At the a collision-limit estimate on PBE0-D3(BJ) level, the gas-phase reaction SiF(OH)3 → SiF(OH)2 + OH (remark: not checked against measurements) shows a log10 k∞ (s⁻¹), upper bound, 200 °C of -42.2, a log10 k∞ (s⁻¹), upper bound, 300 °C of -31.6 and a log10 k∞ (s⁻¹), upper bound, 400 °C of -24.2.
According to a collision-limit estimate on r2SCAN-D4//PBE0-D3(BJ), the gas-phase reaction BBr3(NCMe) → BBr3 + MeCN (NCMe: acetonitrile) (remark: not checked against measurements; at the collision or kT/h limit) has a log10 k∞ (s⁻¹), upper bound, 300 °C of 13.1.